Computed values

With HSE06 hybrid DFT, we obtain for CsRb3Te2Cl8Br4 (P-4m2) an energy of mixing from Cs2TeCl4Br2 and Rb2TeCl4Br2 in the I4/mmm structure of 0.757 meV/atom.